Simulation summary

Al on Hf's site in a stack of monoclinic HfO2(010) between TiN(001) electrodes (3.3 Å from the electrode's outer plane at interface 1, in the monoclinic HfO2, at a site bonded to 7 O, 9.4×10¹³ per cm²) was studied in HSE06 (remark: one site in one model; only its sign was checked against measurements), where its electron barrier shift (positive for an increase in effective work function) equals 0.08 eV.